* In monomer on bare MgO(100): r2SCAN+rVV10 nearest O neighbor distance in the transition-state geometry of the most favorable hop 2.78 Å, Δz from the clean surface's topmost atom, at the saddle point of the hop with the lowest activation energy 2.44 Å, Bader charge at the transition state for the most favourable hop -0.05 e, absolute Hirshfeld spin moment of the adatom at the saddle point of the easiest hop 0.65 μ_B
* Fe adatom on adsorbate-free, siloxane-terminated α-quartz SiO2(0001), single-adatom limit: r2SCAN+rVV10 shortest adatom–O bond length at the global-minimum site 2.27 Å, adatom height at the lowest-energy site, relative to the outermost atom of the clean surface 2.19 Å, Bader charge at the preferred adsorption site 0.07 e, absolute value of the Hirshfeld-projected spin moment on the adatom, most stable site 3.93 μ_B